Calculations on the reaction Zr(OCH3)* + F* + Si(CH3)3(OCH3)(g) → Zr(OCH3)2* + SiF(CH3)3(g) at the added Zr atom (originally bonded to 6 F) on β-ZrF₄(100) decorated with a single ZrF₄ unit (1.54 nm² supercell) with r2SCAN+rVV10 (remark: not checked against measurements; a state may be metastable) yield a reaction energy of the ligand's uptake of -0.42 eV.
Calculations on the reaction Zr* + F* + C2H6(g) → Zr(C2H5)* + HF(g) at a top Zr atom (originally bonded to 6 F; already out on the surface, 6.4 Å from its lattice site) on fluorinated monoclinic ZrO2(-111), with 18.0 F per nm² (in a rebuilt form of the surface, 1.33 nm² cell) with rev-vdW-DF2//r2SCAN+rVV10 (remark: not checked against measurements; includes a rearrangement of the surface; the surface has many rebuilt forms, and lower ones may exist; the surface is metastable, as it has a lower form) yield a reaction energy of the ligand's uptake of 2.67 eV.
Calculations on the reaction Sn* + F* + SiBr4(g) → SnBr* + SiFBr3(g) at a top Sn atom (originally bonded to 5 O and 1 F) on fluorinated rutile SnO₂ (110) facet with 9.3 × 10¹⁴ F atoms/cm² (1.29 nm² supercell) with RPBE//r2SCAN+rVV10 (remark: not checked against measurements; sensitive to the slab's thickness) yield a reaction energy of the ligand's uptake of -0.65 eV.
With RPBE//r2SCAN+rVV10, we obtain for the reaction Ga(OCH3)* + F* + Si(CH3)3(OCH3)(g) → Ga(OCH3)2* + SiF(CH3)3(g) at the added Ga atom (originally bonded to 6 F) on GaF₃(011̄2) surface with one added formula unit of GaF₃ (2.01 nm² supercell) (remark: not checked against measurements; a state may be metastable) a reaction energy of the ligand's uptake of -0.51 eV.
With ωB97M-V//r2SCAN+rVV10, we obtain for the reaction Zn* + F* + Hacnac(g) → Zn(acnac)* + HF(g) (acnac = 4-iminopent-2-en-2-olate) at a top Zn atom (originally bonded to 5 F) on ZnF₂(110) (1.65 nm² supercell) (remark: not checked against measurements) a reaction energy of the ligand's uptake of -0.65 eV.
Calculations on the reaction Sc* + DME(g) → Sc(DME)* (DME = 1,2-dimethoxyethane) at a top Sc atom (originally bonded to 5 F) on fivefold-coordinated site on ScF₃(100) (1.62 nm² supercell) with rev-vdW-DF2//r2SCAN+rVV10 (remark: not checked against measurements; includes a rearrangement of the surface) yield a reaction energy of the ligand's uptake of -1.80 eV.
With RPBE//r2SCAN+rVV10, we obtain for the reaction Mn(SCH3)* + Cl* + CH3SH(g) → Mn(SCH3)2* + HCl(g) at a top Mn atom (originally bonded to 5 Cl) on MnCl₂(101̄4) (1.58 nm² supercell) (remark: not checked against measurements) a reaction energy of the ligand's uptake of 0.53 eV.
Calculations on the reaction Ni* + F* + HI(g) → NiI* + HF(g) at a top Ni atom (originally bonded to 5 F) on NiF₂(110) (1.20 nm² supercell) with HSE06-D3(BJ)//r2SCAN+rVV10 (remark: not checked against measurements) yield a reaction energy of the ligand's uptake of -0.49 eV.